DFT results

HSE run on regular C-C bond with added NH near the interface of SiO2 on the polar faces of 4H-SiC (model 4), 1.1 Å into the 4H-SiC from interface 1, the Si face, (0001), of 4H-SiC against SiO2 (remark: one site in one model; a lower structure may be missing; the defect moves or rebonds away from this site; its depth differs with its charge; this method missed its lab check) finished: (+1/0) charge transition level above the VBM of 4H-SiC = 0.58 eV